DFT results

HfCoPdIn [F-43m], Cu substituting for Pd, 1 in 8
functional: r2SCAN
remark: doubtful: it includes the strain energy of another functional's geometry
substitution energy E_sub: 1.3 eV

rock-salt lead telluride [Fm-3m], Pd at the Pb position, sublattice concentration 1/16
functional: PBEsol
substitution energy E_sub: 1.6 eV